willemite-II Si3N4 in I-43d
functional: DFT-r2SCAN
remark: doubtful: it includes the strain energy of another functional's geometry
structural energy difference relative to the P63/m form: 99.44 meV per atom